With r2SCAN, we obtain for SrAgSCl (P4/nmm) (ε_[001] = -2.4%, uniaxial) (remark: without LO-TO splitting) a highest zone-center phonon of 268 cm-1.

Calculations on D022 TaAl3 (I4/mmm) (under biaxial strain of -1% in the (100) plane) with PET-OMat-S (machine-learned potential) (remark: without LO-TO splitting) yield a highest zone-center phonon of 353 cm-1.

With LDA, we obtain for SrAg2Al3 (P6/mmm) (remark: without LO-TO splitting) a highest zone-center phonon of 363 cm-1.

With PBEsol, we obtain for InGaZnO4 (R3m) (ε_[1-100] = +0.75%, uniaxial) (remark: without LO-TO splitting) a highest zone-center phonon of 626 cm-1.